Computed values

| Crystal | Space group | Case | Method | Remark | Result |
|---|---|---|---|---|---|
| CaLa₂NSn | P2/m | Mn_Sn, 1-in-6 replacement | DFT (PBEsol) | - | density of electronic states g(E) within roughly 0.4 eV on either side of the Fermi level 0.547 states/eV per atom; spin polarization around the Fermi energy -18.56 %; M_tot per cell 3.7 μB; maximum local spin moment 4.262 μB |
| CNb₂ | P-3m1 | O_C, 1-in-9 replacement | hybrid DFT (HSE06) | - | density of electronic states g(E) within roughly 0.4 eV on either side of the Fermi level 0.311 states/eV per atom |
| As₃Ga₈Sb₅ | P1 | - | HSE12 | - | density of electronic states g(E) within roughly 0.4 eV on either side of the Fermi level 0.015 states/eV per atom |
| Al₂GaRu₃ | Cmmm | - | r2SCAN+SOC | - | density of electronic states g(E) within roughly 0.4 eV on either side of the Fermi level 0.732 states/eV per atom |
| PdTe₂ | P-3m1 | - | r2SCAN+SOC | - | density of electronic states g(E) within roughly 0.4 eV on either side of the Fermi level 0.457 states/eV per atom |
| NbMo3S3Se5 | Cm | Br substituting for Se (site 3 of 5), 1 in 10 | r2SCAN+D3(BJ)+SOC | - | density of electronic states g(E) within roughly 0.4 eV on either side of the Fermi level 0.316 states/eV per atom |
| AsRhZr | P31m | neutral V_As (next to 3 Rh and 6 Zr), supercell size: 27 atoms | hybrid DFT (HSE06) | doubtful: the average over energy may be far from the value at the Fermi level itself, and can even change the other way | density of electronic states g(E) within roughly 0.4 eV on either side of the Fermi level 0.425 states/eV per atom |
| C₇Hf₄Nb₃ | C2/m | - | DFT (r2SCAN) | - | density of electronic states g(E) within roughly 0.4 eV on either side of the Fermi level 0.262 states/eV per atom |